At the transition-state theory on r2SCAN+rVV10 (no better than guessing on published processes) level, the initial uptake of tetrakis(dimethylamido)hafnium after the inhibitor acetylacetone (enol) (100 Pa; a full layer wherever it stays) on natively oxidised tungsten (modelled by amorphous WO3 with 4.1 OH per square nanometre) against amorphous HfO2 with 6.7 OH per square nanometre (10 Pa precursor partial pressure) (remark: this method missed its lab check on sticking probabilities; first steps on ideal surfaces, not a film's selectivity; one patch of a glass that a learned potential made; the limits are for a further step that takes 1 s or no time; this approach missed its lab check on selectivity; uptake on HfO2 may be too low; uptake on oxidised W is rough) shows a lower limit of log10 of the uptake rate on oxidized W over that on HfO2 at 150 °C of 14.0, a lower limit of log10 of the uptake rate on oxidized W over that on HfO2 at 250 °C of 13.3, a lower limit of log10 of the uptake rate on oxidized W over that on HfO2 at 350 °C of 12.8, an upper limit of the base-10 logarithm of the uptake rate on oxidised tungsten relative to HfO2 at 150 °C of 20.8, an upper limit of the base-10 logarithm of the uptake rate on oxidised tungsten relative to HfO2 at 250 °C of 21.5 and an upper limit of the base-10 logarithm of the uptake rate on oxidised tungsten relative to HfO2 at 350 °C of 21.6.